amorphous InGaZnO4 of low density (5.24 g/cm³), Zn atom (neighbours O at 1.92, 1.92, 1.97 and 2.07 Å; nearest metal Zn at 2.92 Å), defect-free, quenched sample 5 by HSE06 ΔSCF on r2SCAN geometries (remark: not checked against measurements; a learned potential made the glass) -> Zn 2p core-level shift (CLS) from the mean Zn binding energy in the pristine film -0.26 eV